DFT results

HSE06 run on RhH [Fm-3m] finished: calculated bandgap = 0.00 eV
r²SCAN run on Sr3Au3Ge2 [Cmcm, no. 63] finished: N(EF) = 0.27 per eV per atom